First-principles data

With HSE06, we obtain for B incorporated on the Se sublattice in 2H-tungsten diselenide a transition level above valence band (0/-1) of 0.25 eV and a transition level below conduction band (0/-1) of 1.27 eV.

Calculations on the In5S7 (010) surface [#12] (outermost layer In5S7, subsurface In5S7) with r²SCAN yield a work function of 5.32 eV.

Calculations on an In monovacancy in strontium indium sulfide [#70] (site 32h at 0.09 0 0.95, in the growth that favours it most) with r2SCAN+rVV10 with HSE06 band edges (remark: further charges may be stable) yield a formation energy with Fermi level at valence band top (charge +3) of -0.27 eV, a formation energy with Fermi level at valence band top (charge +2) of 0.20 eV, a formation energy with Fermi level at valence band top (charge +1) of 0.78 eV, a formation energy with Fermi level at valence band top (charge -1) of 3.81 eV, a formation energy with Fermi level at valence band top (charge -2) of 5.86 eV and a formation energy with Fermi level at valence band top (charge -3) of 7.97 eV.

With r2SCAN+rVV10, we obtain for the Ag2BaTe2 (100) surface [#62] (outermost layer Ba, subsurface Te) a surface energy of 0.66 J/m².